Computed values

formula; system; functional; remark; ¹¹⁵In NMR quadrupolar coupling parameter C_Q [MHz]
amorphous ternary oxide containing indium and gallium in a mole ratio of 2 to 1; "In atom (bonded to 5 O; 3.90 Å from the defect) at an O vacancy (charge 0; the missing O was bonded to 2 In and 1 Ga; nearest metals In at 1.7 Å, Ga at 1.9 Å, In at 2.4 Å, In at 3.4 Å and In at 3.4 Å)"; LAK on r2SCAN geometries; "such values missed their lab check, which had only other elements; a learned potential made the glass; it may ionize in a larger cell"; 357